Sc4AsTe3Se (#8) | DFT-r2SCAN | average nearest-neighbor distance around Se (CN = 5): 2.835 angstrom | average nearest-neighbor distance around Te (CN = 5): 2.936 angstrom
ordered LaPSe0.5S0.5 (#62) | DFT-r2SCAN | average nearest-neighbor distance around Se (CN = 5): 2.982 angstrom
ordered V3Te0.5Se1.5 (#38) | r2SCAN+D3(BJ) | average nearest-neighbor distance around Se (CN = 5): 2.536 angstrom